With r2SCAN with hybrid band edges, we obtain for a-SiO$_{1.45}$N$_{0.36}$ in contact with 3C-SiC (remark: a learned potential made the glass; this method failed its lab check) a conduction-band offset ΔE$_{c}$ (barrier for electrons) of 3.567 eV and a valence-band offset ΔE$_{v}$ (barrier for holes) of 1.606 eV.